First-principles data

Calculations on Rb₂TaSbO₆ in C2/m, monoclinic with r2SCAN yield an E_form of -2.30 eV atom⁻¹.

With r2SCAN, we obtain for ReCo₂Pd₂ in I4/mmm, tetragonal an E_form of 0.10 eV atom⁻¹.